r²SCAN ΔSCF on r²SCAN+rVV10 geometries predicts that a C atom (in CH3; bonded to 3 H, and to Si of the surface) of reacted ZnMe2 (split into CH3ClZn (with Cl from the slab, with no bond to the surface) and CH3 (on Si)) on Cl-covered Si(100)-p(2×1) with all dimers doubly occupied (one Cl per dimer Si) (coverage = 0.85/nm2) (remark: not checked against measurements; other products may be lower) has a core-level C 1s binding-energy shift (relative to C bonded to 3 H and Zn in gaseous ZnMe2) of -0.32 eV, an initial-state part of the C 1s shift (relative to C bonded to 3 H and Zn in gaseous ZnMe2) of 1.61 eV and a final-state (screening) part of the C 1s shift (relative to C bonded to 3 H and Zn in gaseous ZnMe2) of -1.93 eV.

r²SCAN + T-matrix gives carbon-site rhodium (Rh_C) in 3C-carborundum (charge state +1) (remark: not checked against measurements; the defect's scattering is probably a little low; a charged defect's resonance can depend on the cell's size) a lowest phonon resonance frequency (sharp or broad resonance) in the scattering phase shifts of 3.1 THz.

r²SCAN+rVV10 with HSE06 band edges predicts that magnesium-site erbium (Er_Mg) in MgSe2Zn (No. 115) (ordered alloy) (remark: this method missed its lab check) has a highest stable charge state of 1 e and a q_min (lowest stable charge state) of 0.00 e.

LDA predicts that (Bi, Sc) co-substituted perovskite CaTiO3 (1 Bi on Ca sites and 1 Sc on Ti sites per 8 formula units) (SG P1, 1 SQS cell, unstressed, pc axes a ≤ b ≤ c) (remark: not checked against measurements; the perovskite cell's tilts and polarity may come from its cation order; functionals disagree on how polar it is; the cell is polar, so this may be a frozen ferroelectric's response; includes local shifts around the defects) has an ionic polarization calculated from formal charges of 6.4 μC cm⁻².

transition-state theory on rev-vdW-DF2//r²SCAN+rVV10 gives the reaction Ge-H* + SiH2Cl2 → Ge-Cl* + SiH3Cl (ligand's swap with surface hydrogen) on dimerized Ge(100)-(2×1), θ(H) = 1 ML, one H on every dimer atom (1.28 nm² simulation cell) (remark: not checked against measurements) a lg(k/s⁻¹), adsorbed state → TS, at 300 °C of 2.3 and a lg(k/s⁻¹), adsorbed state → TS, at 400 °C of 3.8.

r²SCAN on HSE06 geometries predicts that aluminum-site manganese (Mn_Al) in AlN (aluminium nitride) (charge +1, spin 3/2, about Cs symmetry, nucleus: Al with 4 N at 1.87 to 1.95 Å, 3.08 Å from the atom with the most spin) (remark: the isotropic part lacks core polarization) has an isotropic component of the aluminum-27 hyperfine interaction of 5.48 MHz and a b(²⁷Al) = (A_∥ − A_iso)/2 of 0.86 MHz.

LAK on r²SCAN geometries predicts that a Ga atom (bonded to 4 O; 2.57 Å from the defect) at interstitial H (charge -1; as a hydroxyl; nearest metals Ga at 2.4 Å, Ga at 2.5 Å, Ga at 2.6 Å, Ga at 2.6 Å and Ga at 2.9 Å) in amorphous Ga-Zn-O with Ga:Zn = 5:1 (remark: such values missed their lab check; a learned potential made the glass; metals trap two of the electrons; includes a lasting rearrangement of the glass) has a quadrupole interaction constant C_Q of the ⁷¹Ga nucleus of 13.1 MHz.

PBEsol ΔSCF on r²SCAN+rVV10 geometries predicts that a C atom (in C4H10AlO; bonded to 2 H, C and Al) of the adsorbed product of the step O-AlEt2* + H2O2 → O-AlEt(OEt)* + H2O (earlier: AlEt3 monomer binds at O-H and loses Et as C2H6) on hydroxylated alpha-phase Al2O3 (0001) with 15.3 × 10¹⁴ bridging OH groups per cm² (coverage = 0.73/nm2) (remark: not checked against measurements; the product may have lower forms) has a XPS chemical shift of C 1s with respect to C bound to 2 H, C and Al in gaseous triethylaluminium of -1.64 eV.

r²SCAN on r²SCAN+rVV10 geometries gives a free-standing (001) film of 2 cation layers cut from polar orthorhombic (Pca21) HfO2 (polar axis c, with 2 H2O taken up on each face per 26 Å² cell) (remark: the same calculation in r2SCAN+rVV10 missed its lab check; includes the effect of the field from its faces' net charge; it may have no barrier to the lower form; rough, as the bare film leaves this phase; only metastable) a reaction energy per H2O taken up by the bare film (negative if exothermic) of -1.248 eV.

PBEsol on HSE06 geometries predicts that a complex of oxygen-site fluorine and a vacancy on the oxygen sublattice (F_O–V_O) in HfSiO4 (hafnium(IV) silicate) (No. 141) (charge -2, spin 1/2, about Cs symmetry, nucleus: O with 1 Si at 1.75 Å and 2 Hf at 2.08 to 2.20 Å, 3.91 Å from the atom with the most spin, mean of 2 alike) has an isotropic ¹⁷O HFCC of -25.7 MHz, an anisotropic ¹⁷O hyperfine coupling constant b (A∥ = a + 2b) of -1.41 MHz and a local spin population from Voronoi analysis of 0.016 electrons.

HISS predicts that zirconium-site scandium (Sc_Zr) in monoclinic zirconium oxide (total magnetization (μB): 2 for q = +1, 1 for q = 0, metastable minimum for q = 0) (remark: the same atoms are lower as another defect; such values missed their lab check) has a vertical luminescence energy for conduction-band electron capture, initial defect charge +1 of 3.76 eV.

rev-vdW-DF2 gives the band of the bend of OH bonded to Al (mixed with the motion of the slab's own bonds; the lower in wavenumber of 2 such; one mode per cell) at the reacting site before the step Al-O-H* + HfCl4 → Al-O-HfCl3* + HCl (earlier: AlMe3 monomer binds at O-H and loses Me as CH4, then H2O replaces the grafted group's Me with OH, releasing CH4 (twice)) on α-cristobalite SiO2(101) with 4.9 single silanols per nm² (1.6 nm² cell) (remark: such values missed their lab check in r2SCAN+rVV10; less sure, as it couples to atoms that were held) a harmonic normal-mode frequency of 686 cm-1.

non-spin-polarized r²SCAN+rVV10//rev-vdW-DF2 gives the reaction SiCl3N(CH3)2* → SiCl2N(CH3)2* + Cl* on TiSi(210) (remark: the same calculation in rev-vdW-DF2 missed its lab check; these minima needn't be the lowest) an E_a,fwd (from the adjacent pre-TS minimum) of 0.239 eV and a reverse activation barrier from the local minimum immediately after the transition state of 1.291 eV.

PBE0-D3(BJ)/SMD//B3LYP-D4 with no outer waters predicts that the aqueous conversion of [MoO(C2H4NO2)(OH)2(H2O)] (distorted octahedral, doublet, ligand bound by 1 amine N and 1 carboxyl O) to [MoO(C2H5NO2)(OH)3] (trigonal bipyramidal, doublet, ligand bound by 1 carboxyl O, protonated at amine N) (balanced by liquid water; ligand, in any protonation state: glycinate) (remark: not checked against measurements) has a ΔG⦵ at 25 °C of -5.5 kJ mol⁻¹.

PBEsol ΔSCF on r²SCAN+rVV10 geometries predicts that a W atom (in Cl4W; bonded to 4 Cl, and to 4 Co of the surface) of the adsorbed product of the step WCl5 → WCl4* + Cl* on pristine Co(0001) (coverage = 1.19/nm2) (remark: its lab check passed, but had no case like this; the program warned about the relaxation's electronic state; its calibration, in a metal, may not carry over; the product may have lower forms; about the mean of a spin-split line; less sure for a transition metal in a compound) has a W 4f7/2 binding energy (referenced to the Fermi level, calibrated to one measured line) of 32.29 eV.

RPBE predicts that diffusion of the Si self-interstitial along the coincidence interface of B20 CoSi(001) with Ru(0001) (5:15 coincidence cell, rotation angle 11.6°, Ru strained by 2.5% and -1.4%) (remark: the same calculation in r2SCAN missed its lab check; an idealized interface; not relaxed in its magnetic state; the defect's lowest form includes an antisite, and might come apart; the interface was relaxed in a higher electronic state) has an excess migration barrier over bulk for the easiest direction of 0.97 eV.

r²SCAN on HSE06 geometries predicts that Cd on Ga's site next to a vacancy of N in wurtzite GaN (P63mc) (charge +1, spin 1/2, about Cs symmetry, nucleus: Ga with 4 N at 1.93 to 1.99 Å, 5.16 Å from the atom with the most spin) (remark: this charge is never the stable one) has a ⁶⁹Ga quadrupolar coupling constant C_Q of 14.0 MHz and a local spin population from Voronoi analysis of 0.004 electrons.

harmonic transition-state theory on optB88-vdW//rev-vdW-DF2 gives the AlH(CH3)2* → AlH(CH3)* + CH3* step on a mixed Al/Ir-terminated IrAl(110) slab carrying 7.8 co-adsorbed Cl per nm² (periodic surface cell of 1.02 square nanometres) (remark: the same calculation in rev-vdW-DF2 missed its lab check on clean surfaces' barriers; an adsorbed state may be short-lived; it may split as it lands; the saddle has no imaginary mode on a rigid slab; the surface itself rearranges; the layer rearranges into a higher form than its reference, and a lower one may exist; the barrier may be too low, as DFT didn't follow the whole path) a log10 k_fwd (s⁻¹) at 200 °C of 3.6, a log10 k_fwd (s⁻¹) at 300 °C of 5.1 and a log10 k_fwd (s⁻¹) at 400 °C of 6.1.

PBEsol + non-self-consistent spin-orbit coupling on rescaled r²SCAN geometries gives an unsupported (110) film with a thickness of 0.42 nm, made of OsSi (osmium monosilicide) (No. 221) (thickness of 2 atomic planes) a N(E_F) of 0.865 states/(eV atom).

ωB97M-V/SMD//B3LYP-D4 predicts that the second intermediate in the aqueous cleavage of the Si-N bond of Si(NH2)2(OH)-NH2 (a cluster model of silicon nitride) by HO2⁻ (keeping its O-O bond) (3 further explicit waters, etchant at 1 mol/L, associative path; at this point: adduct) has a Wiberg bond index of the Si–N bond to the leaving group of 0.37, a charge of the central Si in Knizia's intrinsic atomic orbital scheme of 1.74 e and a q_IAO(leaving N) of -0.77 e.

r²SCAN+rVV10 predicts that layered hexagonal (held flat) AlN with Zn on 16.7% of the cation sites and Si on 16.7% of the cation sites (clamped to the wurtzite phase's (0001) plane at +2% biaxial strain, one quasi-random Al32Zn8Si8N48 cell) (remark: not checked against measurements) has an a lattice parameter of 3.160 Å and a unit-cell edge c of 4.417 Å.

harmonic transition-state theory on RPBE//rev-vdW-DF2 gives the reaction Al(CH3CH(CH2)CH3)3F* + RuF4* → Al(CH3CH(CH2)CH3)2F* + Ru(CH3CH(CH2)CH3)F4* on Al/Ru-terminated RuAl(110) (remark: the barrier may be too low, as DFT didn't follow the whole path) a base-10 logarithm of the per-site forward rate constant in s⁻¹ at 200 °C and unit coverages of 5.0, a base-10 logarithm of the per-site forward rate constant in s⁻¹ at 300 °C and unit coverages of 6.5, a base-10 logarithm of the per-site forward rate constant in s⁻¹ at 400 °C and unit coverages of 7.5 and a log10 of the site-normalized backward rate constant in s⁻¹ at unit coverages, 300 °C of -2.1.

TASK gives an O vacancy with added 2 H near the interface of SiO2 on Si(001) (model 3) (0.4 Å into the a-SiO2 from interface 1) (remark: one site in one model; shallow levels aren't counted) a q for all E_F within the Si band gap of 0.00 e.

r2SCAN predicts that Mg/Ta co-substituted Pca2₁ Hf0.5Zr0.5O2 (Mg on 6.25% of cation sites, Ta on 12.5% of cation sites) (0 GPa, Hf13Zr13Ta4Mg2O64 quasirandom supercell, single configuration) (remark: not checked against measurements) has an a lattice parameter of 5.256 Å, a lattice parameter b of 5.020 Å and a unit-cell edge c of 5.059 Å.